Computed values

r²SCAN+rVV10 predicts that SmBiOS2 (No. 129) has a formation energy of -1.95 eV per atom. r²SCANh gives CdZn15Ge16O48 (No. 146) a formation energy of -1.77 eV per atom. r²SCAN gives ScGa (No. 63) a formation energy of -0.68 eV per atom. r²SCAN+rVV10 gives AgGaTe2 (No. 115) a formation energy of -0.27 eV per atom. In experiments on AgGaTe2 (I-42d), the formation enthalpy is -119.6 kJ/mol (298 K, EMF). r²SCAN+rVV10 gives orthorhombic LaInO3 (Pnma) a formation energy of -2.86 eV per atom. r²SCANh predicts that BaBi2O6 (P-31m) has a formation energy of -1.46 eV per atom. r²SCAN gives Ba7PbGa32O56 (No. 5) a formation energy of -2.25 eV per atom. r²SCAN+rVV10 predicts that CaCd3S4 (P-43m) has a formation energy of -1.10 eV per atom.